{"formula": "Cs₂Pd₃Bi₃", "sg": "P6̄m2, No. 187", "case": "treated as non-magnetic", "xc": "r2SCAN+rVV10", "ΔH_f [eV per atom]": -0.36}
{"formula": "Rb₂PdP₂", "sg": "Cmcm, No. 63", "xc": "r2SCAN+rVV10", "ΔH_f [eV per atom]": -0.62}